We ran r²SCAN on PrFe2P2 [I4/mmm] and found that its crystallographic density Dx is 6.34 g/cm3, its E_hull (compound itself excluded from the hull) is 28 meV/atom and its DOS(EF) is 0.37 per eV per atom.
Experiment gives CsOH (α) a formation enthalpy of -1.44 eV/atom (298 K). We ran r²SCAN on CsOH [#62] and found that its E_form is -1.41 eV per atom.
When LiSr2IO6 [C2/m] is calculated with r²SCAN, the E_form is -2.06 eV per atom.
We ran PET-MAD, by classical dynamics on Ba₃La₄O₉ [#146] (element: O, temperature: 1200, vacancies: 2) (remark: an upper limit) and found that its log₁₀ Dtr of O (or upper bound) at 1200 K for a vacancy fraction of 2% on its sublattice (universal-potential MD) is -6.13 cm²/s and its log σ_ion (or upper bound) for O from uMLIP MD at T = 1200 K and 2% O-site vacancy concentration is -0.73 S/cm.